crystal, case, functional, remark, initial-state indium 1s core-electron binding energy minus its mean value in the film without defects [eV], initial-state ΔBE(In 1s) vs. the same atom without the defect [eV]
amorphous InGaZnO4 generated with a cooling rate of 270 K/ps, "In atom (bonded to 4 O; to 5 O without the defect; 2.51 Å from the defect) at an O vacancy (charge 0; the missing O was bonded to 1 In, 2 Ga and 1 Zn; nearest metals Ga at 1.5 Å, Zn at 1.7 Å, Ga at 2.4 Å, In at 2.5 Å and In at 3.5 Å)", r²SCAN, not checked against measurements; a learned potential made the glass; with the core hole its sign may differ, 0.27, 0.19